[HSE06 ΔSCF on r2SCAN geometries] amorphous In2O3, In atom (neighbours O at 2.08, 2.16, 2.21, 2.21, 2.23 and 2.27 Å; nearest metal In at 3.23 Å), defect-free, quenched sample 2 (remark: not checked against measurements; a learned potential made the glass): ΔBE(In 3d) relative to the In mean in the defect-free film = -0.09 eV
[r2SCAN ΔSCF] amorphous In-Ga-O with In:Ga = 1:5, metal with a share of the trapped electrons at an O vacancy (charge 0) (remark: not checked against measurements; a learned potential made the glass): mean In 3d core-level binding-energy shift over 4 In sites (relative to the In mean in the defect-free film) = -0.40 eV, minimum In 3d core-level shift (CLS) across 4 In sites, referenced to the mean In binding energy in the defect-free film = -0.68 eV, maximum ΔE_B(In 3d) over 4 In-occupied sites, referenced to the mean for In in the defect-free film = -0.05 eV, 1σ scatter in ΔE_B(In 3d) over 4 sites where the atom is In = 0.26 eV
[HSE06 ΔSCF on r2SCAN geometries] amorphous InGaZnO4 generated with a cooling rate of 3 K/ps, In atom (neighbours O at 2.06, 2.06, 2.15, 2.20 and 2.26 Å; nearest metal Ga at 3.17 Å; 2.33 Å from the defect) at an O vacancy (charge +2; the missing O was bonded to 3 In; nearest metals In at 1.9 Å, In at 2.3 Å, In at 2.3 Å, Ga at 3.0 Å and Ga at 3.5 Å) (remark: not checked against measurements; a learned potential made the glass; without the cell's charged background, about 0.2 eV higher per unit of positive charge): ΔBE(In 3d) relative to the In mean in the defect-free film = 0.13 eV
[LAK ΔSCF on r2SCAN geometries] amorphous multicomponent oxide with In, Ga and Zn cations in a mole ratio of 4:2:3, In atom (neighbours O at 2.15, 2.16, 2.16, 2.28 and 2.35 Å; H at 1.93 Å; nearest metal Ga at 3.14 Å; 1.93 Å from the defect) at an O vacancy holding two H (charge +2; as one H on metal and a hydroxyl; the missing O was bonded to 4 In; nearest metals In at 2.1 Å, In at 2.3 Å, In at 2.6 Å, In at 2.6 Å and In at 3.3 Å) (remark: not checked against measurements; a learned potential made the glass; without the cell's charged background, about 0.2 eV higher per unit of positive charge): ΔBE(In 3d) relative to the In mean in the defect-free film = 0.22 eV
[HSE06 ΔSCF on r2SCAN geometries] amorphous multicomponent oxide with In, Ga and Zn cations in a mole ratio of 10:1:1, In atom (neighbours O at 2.08, 2.13, 2.13 and 2.13 Å; H at 1.83 Å; nearest metal In at 3.07 Å; 1.83 Å from the defect) at an O vacancy holding one H (charge +1; as H on metal; the missing O was bonded to 3 In; nearest metals In at 2.0 Å, In at 2.3 Å, In at 2.4 Å, In at 3.1 Å and In at 3.6 Å) (remark: not checked against measurements; a learned potential made the glass; without the cell's charged background, about 0.2 eV higher per unit of positive charge): ΔBE(In 3d) relative to the In mean in the defect-free film = 0.15 eV
[LAK ΔSCF on r2SCAN geometries] amorphous In-Ga-O with In:Ga = 1:2, In atom (with a share of the trapped electrons; neighbours O at 2.14, 2.18 and 2.31 Å; nearest metal Ga at 2.70 Å; 3.66 Å from the defect) at interstitial H (charge -1; as a hydroxyl; nearest metals In at 2.6 Å, In at 2.8 Å, Ga at 2.9 Å, Ga at 3.0 Å and Ga at 3.4 Å) (remark: not checked against measurements; a learned potential made the glass; metals trap two of the electrons, and in HSE06 such forms are almost never as stable as charge +1; without the cell's charged background, about 0.2 eV higher per unit of positive charge): ΔBE(In 3d) relative to the In mean in the defect-free film = 0.32 eV
[r2SCAN ΔSCF] amorphous In-Zn-O with In:Zn = 1:3, In atom (with a share of the trapped electrons; neighbours O at 2.20, 2.21, 2.23, 2.26 and 2.39 Å; nearest metal Zn at 2.88 Å; 1.75 Å from the defect) at an O vacancy (charge 0; the missing O was bonded to 2 In and 2 Zn; nearest metals In at 1.7 Å, Zn at 2.3 Å, In at 2.5 Å, Zn at 2.6 Å and Zn at 3.1 Å) (remark: not checked against measurements; a learned potential made the glass; it may ionize in a larger cell; includes a lasting rearrangement of the glass): ΔBE(In 3d) relative to the In mean in the defect-free film = -0.59 eV
[HSE06 ΔSCF on r2SCAN geometries] amorphous In-Zn oxide (In:Zn = 5:1), In atom (neighbours O at 2.10, 2.13, 2.25, 2.32 and 2.38 Å; nearest metal In at 3.32 Å; 4.0 Å from the defect) at an O vacancy (charge +2; the missing O was bonded to 4 In; nearest metals In at 2.1 Å, In at 2.2 Å, In at 2.3 Å, In at 2.3 Å and In at 3.4 Å) (remark: not checked against measurements; a learned potential made the glass; includes a lasting rearrangement of the glass; without the cell's charged background, about 0.2 eV higher per unit of positive charge): ΔBE(In 3d) relative to the In mean in the defect-free film = 0.61 eV
[HSE06 ΔSCF on r2SCAN geometries] amorphous multicomponent oxide with In, Ga and Zn cations in a mole ratio of 4:1:1, In atom (neighbours O at 2.13, 2.17, 2.21, 2.22, 2.23 and 2.25 Å; nearest metal Zn at 3.07 Å; 2.38 Å from the defect) at interstitial H (charge +1; as a hydroxyl; nearest metals In at 2.4 Å, In at 2.6 Å, In at 2.7 Å, Zn at 2.7 Å and In at 3.1 Å) (remark: not checked against measurements; a learned potential made the glass; without the cell's charged background, about 0.2 eV higher per unit of positive charge): ΔBE(In 3d) relative to the In mean in the defect-free film = 0.32 eV
[PBEsol ΔSCF on r2SCAN geometries] CuAu-type GaInAs2, substitutional carbon impurity at the arsenic site, In and Ga in alternate (001) planes (the real alloy is mostly random), charge -1, atom: In with 1 C at 2.26 Å and 3 As at 2.66 to 2.69 Å, 2.3 Å from the defect (remark: such values missed their lab check, which had only other elements; one k-point can split like atoms by about 0.3 eV): In 3d core-level shift relative to the perfect crystal = -0.28 eV
[r2SCAN ΔSCF] amorphous In-Ga-O with In:Ga = 1:1, In atom (neighbours O at 2.09, 2.14, 2.22, 2.22, 2.26 and 2.27 Å; nearest metal In at 3.26 Å), defect-free, quenched sample 3 (remark: not checked against measurements; a learned potential made the glass): ΔBE(In 3d) relative to the In mean in the defect-free film = -0.21 eV
[r2SCAN ΔSCF] amorphous multicomponent oxide with In, Ga and Zn cations in a mole ratio of 3:1:2, In atom (neighbours O at 2.07, 2.11, 2.11 and 2.16 Å; nearest metal Zn at 3.16 Å; 2.31 Å from the defect) at an O vacancy (charge +2; the missing O was bonded to 3 In and 1 Ga; nearest metals Ga at 2.2 Å, In at 2.3 Å, In at 2.4 Å, In at 2.5 Å and Zn at 3.2 Å) (remark: not checked against measurements; a learned potential made the glass; without the cell's charged background, about 0.2 eV higher per unit of positive charge): ΔBE(In 3d) relative to the In mean in the defect-free film = 0.68 eV
[HSE06 ΔSCF] In-terminated InP(001)/HfO2 heterostructure, In atom (bonded to 1 H at 1.72 Å, 1 O at 2.16 Å and 2 P at 2.55 to 2.56 Å; 0.5 Å into the InP from the interface) in a stack (remark: atoms' shifts narrowly missed their lab check; one small model of the interface): In 3d chemical shift from the average binding energy in the bulk-like region of the InP = 0.16 eV
[HSE06 ΔSCF on r2SCAN geometries] amorphous In-Zn-O with In:Zn = 1:1, In atom (with a share of the trapped electrons; neighbours O at 2.08, 2.15, 2.26 and 2.31 Å; nearest metal In at 2.87 Å; 2.76 Å from the defect) at interstitial H (charge -1; as a hydroxyl; nearest metals Zn at 2.5 Å, Zn at 2.6 Å, Zn at 2.7 Å, In at 2.8 Å and Zn at 3.0 Å) (remark: not checked against measurements; a learned potential made the glass; it may ionize in a larger cell; metals trap two of the electrons, and in HSE06 such forms are almost never as stable as charge +1; includes a lasting rearrangement of the glass; without the cell's charged background, about 0.2 eV higher per unit of positive charge): ΔBE(In 3d) relative to the In mean in the defect-free film = -1.05 eV
[HSE06 ΔSCF on r2SCAN geometries] amorphous In-Ga-Zn oxide (In:Ga:Zn = 3:2:1), In atom (neighbours O at 2.02, 2.16, 2.19, 2.21 and 2.25 Å; nearest metal Ga at 2.96 Å; 2.54 Å from the defect) at an O vacancy (charge +2; the missing O was bonded to 3 In and 1 Ga; nearest metals In at 2.1 Å, In at 2.5 Å, In at 2.5 Å, Ga at 2.8 Å and Ga at 3.7 Å) (remark: not checked against measurements; a learned potential made the glass; without the cell's charged background, about 0.2 eV higher per unit of positive charge): ΔBE(In 3d) relative to the In mean in the defect-free film = 0.17 eV
[r2SCAN ΔSCF] amorphous multicomponent oxide with In, Ga and Zn cations in a mole ratio of 2:1:1, In atom (with a share of the trapped electrons; neighbours O at 2.16, 2.18, 2.19, 2.23 and 2.65 Å; nearest metal In at 2.83 Å; 5.0 Å from the defect) at interstitial H (charge -1; as a hydroxyl; nearest metals Zn at 2.3 Å, In at 2.6 Å, In at 2.7 Å, In at 3.0 Å and In at 3.0 Å) (remark: not checked against measurements; a learned potential made the glass; it may ionize in a larger cell; metals trap two of the electrons, and in HSE06 such forms are almost never as stable as charge +1; without the cell's charged background, about 0.2 eV higher per unit of positive charge): ΔBE(In 3d) relative to the In mean in the defect-free film = -0.78 eV
[HSE06 ΔSCF on r2SCAN geometries] zinc-blende InP in F-43m, interstitial H, charge +1, atom: In with 1 H at 2.14 Å and 3 P at 2.50 Å, 2.1 Å from the defect (remark: such values missed their lab check, which had only other elements; one k-point can split like atoms by about 0.3 eV): In 3d core-level shift relative to the perfect crystal = 0.91 eV
[HSE06 ΔSCF on r2SCAN geometries] amorphous multicomponent oxide with In, Ga and Zn cations in a mole ratio of 5:1:3, In atom (with a share of the trapped electrons; neighbours O at 2.18, 2.19, 2.28, 2.31 and 2.52 Å; nearest metal In at 2.91 Å; 1.89 Å from the defect) at an O vacancy holding one H (charge -1; as H on metal; the missing O was bonded to 2 In, 1 Ga and 1 Zn; nearest metals In at 1.8 Å, In at 1.9 Å, In at 2.7 Å, In at 3.3 Å and Ga at 3.6 Å) (remark: not checked against measurements; a learned potential made the glass; it may ionize in a larger cell; metals trap two of the electrons, and in HSE06 such forms are almost never as stable as charge +1; without the cell's charged background, about 0.2 eV higher per unit of positive charge): ΔBE(In 3d) relative to the In mean in the defect-free film = -0.44 eV
[HSE06 ΔSCF on r2SCAN geometries] amorphous In-Ga-O with In:Ga = 3:1, In atom (with a share of the trapped electrons; neighbours O at 2.11, 2.15, 2.16, 2.25 and 2.35 Å; nearest metal In at 2.72 Å; 3.14 Å from the defect) at interstitial H (charge -1; as a hydroxyl; nearest metals In at 2.6 Å, In at 2.6 Å, In at 2.6 Å, In at 2.8 Å and In at 3.1 Å) (remark: not checked against measurements; a learned potential made the glass; it may ionize in a larger cell; metals trap two of the electrons, and in HSE06 such forms are almost never as stable as charge +1; includes a lasting rearrangement of the glass; without the cell's charged background, about 0.2 eV higher per unit of positive charge): ΔBE(In 3d) relative to the In mean in the defect-free film = -1.05 eV
[r2SCAN ΔSCF] amorphous multicomponent oxide with In, Ga and Zn cations in a mole ratio of 3:1:1, In atom (neighbours O at 2.07, 2.13, 2.17 and 2.40 Å; H at 1.82 Å; nearest metal Ga at 3.13 Å; 1.82 Å from the defect) at interstitial H (charge -1; as H on metal; nearest metals In at 1.8 Å, In at 2.2 Å, Ga at 2.6 Å, In at 2.8 Å and In at 3.4 Å) (remark: not checked against measurements; a learned potential made the glass; usually not the lowest form at this charge; includes a lasting rearrangement of the glass; without the cell's charged background, about 0.2 eV higher per unit of positive charge): ΔBE(In 3d) relative to the In mean in the defect-free film = 0.13 eV